bare Pnma-NiSi(010) (shortest cell edge along b), Cl atom (bonded to Mo, and to 2 Ni of the surface) of intact adsorbed MoCl5, coverage 0.89 × 10¹⁴ cm⁻² by RPBE ΔSCF on r2SCAN+rVV10 geometries (remark: its lab check passed, but had no case like this; the thin slab distorts; the surface is metastable, as it has a lower form; partly dissociated, with a bond stretched by over 18%; at best metastable, as a reacted form is lower) -> chlorine 2p3/2 electron binding energy below the Fermi level after calibration against a single experimental peak 198.24 eV
amorphous SiO2 with 4.1 OH per nm², Cl atom (in a molecule with no bond to the surface; bonded to Hf) of intact adsorbed HfCp2Cl2, coverage 0.69 per nm² by HSE06 ΔSCF on r2SCAN+rVV10 geometries (remark: its lab check passed, but had no case like this; one small patch, and a learned potential made the glass; the surface is metastable, as it has a lower form) -> E<sub>B</sub>(Cl 2p3/2) (adsorbate-free surface E<sub>vac</sub> = 0, calibrated to one experimental line) 204.02 eV
hydroxylated α-Al<sub>2</sub>O<sub>3</sub>(0001) (15.3 bridging OH/nm²), Cl atom (bonded to Ga; accepting 2 H bonds from O; one of 3 alike) of intact adsorbed GaCl3, coverage 0.73 × 10¹⁴ cm⁻² by HSE06 ΔSCF on r2SCAN+rVV10 geometries (remark: its lab check passed, but had no case like this) -> E<sub>B</sub>(Cl 2p3/2) (adsorbate-free surface E<sub>vac</sub> = 0, calibrated to one experimental line) 203.71 eV
bare Ru(0001), Cl atom (in Cl3Ti; bonded to Ti, and to 2 Ru of the surface) of the adsorbed product of the step TiCl4 → TiCl3* + Cl*, coverage 0.99 per nm² by RPBE ΔSCF on r2SCAN+rVV10 geometries (remark: its lab check passed, but had no case like this; the product may have lower forms) -> chlorine 2p3/2 electron binding energy below the Fermi level after calibration against a single experimental peak 199.15 eV
Ir(111), with a quarter layer of O in fcc hollows (2×2), Cl atom (in Cl4Ta; bonded to Ta, and to Ir of the surface; Cl-Ta 2.79 Å, Cl-surface Ir 2.37 Å) of reacted TaCl5 (split into Cl4Ta (on Ir and O) and Cl (on Ir)), coverage 0.98 per nm² by r2SCAN ΔSCF on r2SCAN+rVV10 geometries (remark: its lab check passed, but had no case like this; other products may be lower) -> chlorine 2p3/2 electron binding energy below the Fermi level after calibration against a single experimental peak 197.55 eV
HfO<sub>2</sub>(-111) (monoclinic, hydroxylated, 2.3 terminal OH nm⁻² + 2.3 bridging OH nm⁻²), Cl atom (bonded to Hf of the surface; accepting an H bond from O) of reacted SiH3Cl (split into SiH3 (on Hf and O) and Cl (on Hf)), coverage 0.76 × 10¹⁴ cm⁻² by r2SCAN ΔSCF on r2SCAN+rVV10 geometries (remark: its lab check passed, but had no case like this; other products may be lower) -> E<sub>B</sub>(Cl 2p3/2) (adsorbate-free surface E<sub>vac</sub> = 0, calibrated to one experimental line) 202.79 eV
β-Si<sub>3</sub>N<sub>4</sub>(0001) (6.0 NH<sub>2</sub>/nm², 6.0 NH/nm²), Cl atom (bonded to Nb; accepting 2 H bonds from N; one of 5 alike) of intact adsorbed NbCl5, coverage 0.67 × 10¹⁴ cm⁻² by HSE06 ΔSCF on r2SCAN+rVV10 geometries (remark: its lab check passed, but had no case like this; less sure, as electrons probably drifted into a level that the hole pulls down) -> E<sub>B</sub>(Cl 2p3/2) (adsorbate-free surface E<sub>vac</sub> = 0, calibrated to one experimental line) 203.16 eV
bare Si(100) slab with p(2×2) dimer buckling, Cl atom (bonded to Si, and to Si of the surface) of intact adsorbed SiMe3Cl, coverage 0.85 × 10¹⁴ cm⁻² by r2SCAN ΔSCF on r2SCAN+rVV10 geometries (remark: its lab check passed, but had no case like this; at best metastable, as a reacted form is lower) -> E<sub>B</sub>(Cl 2p3/2) (adsorbate-free surface E<sub>vac</sub> = 0, calibrated to one experimental line) 205.50 eV
bare RuAl(110), Cl atom (in Cl3Nb; bonded to Nb, and to Ru of the surface) of reacted NbCl5 (split into Cl3Nb (on Al and Ru) and 2 × Cl (on Al and Ru)), coverage 1.00 per nm² by RPBE ΔSCF on r2SCAN+rVV10 geometries (remark: its lab check passed, but had no case like this; other products may be lower) -> chlorine 2p3/2 electron binding energy below the Fermi level after calibration against a single experimental peak 198.79 eV
Mo(110), with half a layer of O in threefold hollows (2×1), Cl atom (bonded to Al, and to 2 Mo of the surface) of intact adsorbed AlMe2Cl, coverage 0.89 per nm² by PBEsol ΔSCF on r2SCAN+rVV10 geometries (remark: its lab check passed, but had no case like this; at best metastable, as a reacted form is lower) -> chlorine 2p3/2 electron binding energy below the Fermi level after calibration against a single experimental peak 199.20 eV
bare CoSi2(111), ending in a Si-Co-Si trilayer, Cl atom (bonded to Al) of intact adsorbed AlCl3, coverage 0.91 per nm² by RPBE ΔSCF on r2SCAN+rVV10 geometries (remark: its lab check passed, but had no case like this) -> chlorine 2p3/2 electron binding energy below the Fermi level after calibration against a single experimental peak 198.59 eV